Formula; Symmetry; System; Theory; Remark; m_e* [m_e]
ScSi2NbO8; I-4m2; -3.6% biaxial strain in the (110) plane, other dimensions held; LAK; -; 1.89
InAlP2; R3m; -; r²SCAN; -; 0.38
ordered WS0.5Se1.5; -; two-dimensional structure, +1.6% uniaxial strain in its plane, at right angles to a shortest lattice vector; GFN1-xTB (tight binding); -; 0.44
orthorhombic ordered Hf0.25Ti0.75O2; #21; -; GFN1-xTB (tight binding); doubtful; 1.19
ReO3-type AlF3; -; -; PBEsol; -; 0.54
monoclinic TaNb2AsO10; #6; -2% uniaxial strain along [010]; SCAN; -; 0.75
monoclinic ordered In0.75Al0.25N; #6; +1.5% biaxial strain in the (100) plane, other dimensions held; optB88-vdW; -; 0.06
rhombohedral Hf2ZrSiO8; #160; -; r²SCAN; -; 1.34
rhombohedral ordered Mg0.2Zn0.8O; #166; +3.38% shear strain between [0001] and [11-20]; PBE; -; 0.20
TiSiO4; I41md; -; PBEsol; -; 1.88
CdZnTe2; P3m1; +1.5% biaxial strain in the (0001) plane, other dimensions held; PBE; -; 0.06
PbO; -; two-dimensional structure, +1% biaxial strain in its plane; LDA; -; 0.38